| Compound | Symmetry | Case | Functional | Remark | Result | measured |
|---|---|---|---|---|---|---|
| ZrSnPtS6 | P3m1 | +0.75% shear strain between [1-100] and [0001] | LDA | - | calculated smallest direct gap 1.127 eV | - |
| ordered In0.25Al0.75P | Pmm2, no. 25 | - | mTASK | - | calculated smallest direct gap 2.689 eV | - |
| BaLi4Sb2 | R-3m, no. 166 | - | r²SCANh | - | calculated smallest direct gap 1.960 eV | - |
| ScSr2PO6 | Fm-3m, no. 225 | - | HISS+SOC | - | calculated smallest direct gap 6.590 eV | - |
| AgAuS2 | C2/m | - | r²SCAN+SOC | - | calculated smallest direct gap 1.123 eV | - |
| Hg3SSe2 | P3m1, no. 156 | 4 GPa | HISS | - | calculated smallest direct gap 0.418 eV | - |
| BeCsAs | C2/m, no. 12 | - | DD-RSH-CAM+SOC | - | calculated smallest direct gap 2.783 eV | - |
| ZnHg2Se3 | P3m1, no. 156 | - | HSEsol | - | calculated smallest direct gap 0.336 eV | - |
| RbHgScF6 | P312 | -2.4% uniaxial strain along [11-20] | PBEsol | - | calculated smallest direct gap 3.397 eV | - |
| AlIn3SbAs3 | Pmm2, no. 25 | 2 GPa | HSE06 | - | calculated smallest direct gap 0.725 eV | - |
| La2O2ClI | P4mm, no. 99 | - | r2SCAN | - | calculated smallest direct gap 3.960 eV | - |
| ZnBa2H6 | P-3m1, no. 164 | (0001) biaxial strain, ε = +2.4% | HSE06 | - | calculated smallest direct gap 2.497 eV | - |
| cotunnite hafnia | Pnma, no. 62 | - | GW (G0W0 from r²SCAN) | - | calculated smallest direct gap 4.887 eV | HfO2 (phase not stated): smallest direct gap 5.9 eV |
| GaHg2AgS4 | I-42m, no. 121 | +2% (001) biaxial strain, out-of-plane dimension fixed | HSE06 | - | calculated smallest direct gap 1.095 eV; energy relative to the unstrained cell 7.444 meV/atom; mean in-plane stress, positive in tension 2.390 GPa | - |
| tetragonal copper cadmium germanium selenide | - | - | TASK | - | calculated smallest direct gap 0.529 eV | band gap 1.2 eV (α, stannite type) |
| Mg2CaSb2 | P-3m1, no. 164 | +1% axial strain in the [11-20] direction | SG4 | - | calculated smallest direct gap 1.214 eV | - |
| ordered MgS0.2Te0.8 | I-4m2, no. 119 | - | r2SCAN | - | calculated smallest direct gap 2.801 eV | - |
| Bi2Cl2I3Br | P1, no. 1 | - | r²SCAN+rVV10 | - | calculated smallest direct gap 2.743 eV | - |
| AgYS2 | P212121, no. 19 | at the lattice parameters of YAgSe2 | HSE06 | doubtful | calculated smallest direct gap 3.206 eV | - |
| Li5LaF8 | I-4m2, no. 119 | - | HSE06 | - | calculated smallest direct gap 9.632 eV | - |
| silicon diselenide (SiSe2) | P-3m1, no. 164 | at the lattice parameters of SiS2 | B3PW91 | - | calculated smallest direct gap 2.392 eV | - |
| SnLa2BaO6 | R3, no. 146 | +3% [0001] uniaxial strain, lateral dimensions fixed | HSE06 | - | calculated smallest direct gap 4.861 eV | - |
| InGa4P3As2 | I-4m2 | - | B1WC | - | calculated smallest direct gap 1.643 eV | - |
| Hf2Na2O5 | C2/m, no. 12 | +0.75% axial strain in the [100] direction | DD-PBE0 | - | calculated smallest direct gap 6.659 eV | - |